First-principles data

Compound & Space group & Functional & Bulk modulus [GPa] \\
\hline
ruthenium zinc aluminum germanide Ru4Zn2AlGe & P4/mmm, no. 123 & SevenNet-l3i5 (machine-learned potential) & 184 \\
calcium lanthanum nickel silicide CaLaNi2Si4 & Amm2, no. 38 & HSE06 hybrid DFT & 107 \\
ordered Al0.5Ga0.5VO4 & Cm, no. 8 & MACE-MPA-0 (machine-learned potential) & 134 \\
MgAg2SiS4 & I-42m, no. 121 & HSE06 hybrid DFT & 61 \\
RuCu3Al4 intermetallic & Cmmm, no. 65 & DFT (PBEsol) & 153 \\
cadmium calcium telluride CdCaTe2 & P4/mmm, no. 123 & vdW-DF3-opt1 & 46 \\
TaMoRu3Co3 intermetallic & P4mm, no. 99 & DFT (PBEsol) & 295 \\
Cu2Al3 & P-3m1 & r2SCAN meta-GGA & 118 \\
NaAuTe & F-43m & AM05 & 48 \\
CaAs2O6 & P-31m, no. 162 & PET-OMAD-S (machine-learned potential) & 120 \\
ordered In0.8Ga0.2As0.6Sb0.4 & Cm, no. 8 & SevenNet-l3i5+D3(BJ) (machine-learned potential) & 49 \\
Cs2AgIrCl6 & P-3m1 & DFT (PBEsol) & 10 \\